[rev-vdW-DF2] clean Si(111)-2×2 with adatoms, band of the Si-H stretch of SiH bonded to four Si (one mode per cell) at the reacting site after the step BH3(g) → BH2* + H* (at an adatom and the nearest rest atom (bare Si and bare Si)), 1.5 nm² cell (remark: the product may have lower forms): avg. bond length (stretching bonds) = 1.510 angstrom
[r²SCAN+rVV10] Na₂Si₂O₅ in the amorphous state, reaction Na-O + H2O → Na-OH + H-O of one molecule with one Na-O bond, at one 2.2 Å bond picked for a low transition state and for a low product, with the attacked Na bonded to 3 O, and the leaving O to 1 Si and 2 Na at angles of 87° and 145° to the bond (remark: this method missed its lab check on reaction energies; a learned potential made the glass; other bonds change too; the search is unsure in glasses with a metal; the product is barely a minimum): G(products) − G(reactants) at 25 °C with each gas at 1 bar = -0.54 eV, G(products) − G(reactants) at 400 °C with each gas at 1 bar = 0.03 eV, G(products) − G(reactants) at 900 °C with each gas at 1 bar = 0.75 eV
[LC-ωPBE-D3(BJ)/SMD//B3LYP-D4] the aqueous oxidation of the Si-Si bond of Si(OSiH3)3-SiH3 (a cluster model of silicon under its native oxide) by HO2⁻, 3 further explicit waters, etchant at 1 mol/L, multistep oxidation (remark: this method missed its lab check): G(reactant complex) − G(separated reactants) at 25 °C = 30.6 kJ mol⁻¹, Gibbs free energy of the intermediate (adduct) relative to the separated reactants at 25 °C = 10.5 kJ mol⁻¹, second transition-state free energy at 25 °C for silicon–oxygen bond formation with hydrogen transfer and cleavage of the Si–Si and O–O bonds, referenced to infinitely separated reactants = 54.1 kJ mol⁻¹, ΔGPC relative to isolated reactants (T = 25 °C) = -540.7 kJ mol⁻¹
[RPBE-D3//r²SCAN+rVV10] HCl on the clean TiO₂-terminated tetragonal SrTiO₃(001) surface, coverage 0.83 per nm², reacted: split into Cl (on Ti) and H (on O), 1 Cl-H bond opened (remark: not checked against measurements; the real surface's reconstruction is left out; other products may be lower): reactive adsorption energy relative to the gas-phase molecule (negative = exothermic) = -1.82 eV